[hybrid DFT (HSE06)] La(HF2)3 in Pm-3: magnetic moment per atom = 0.00 μB/atom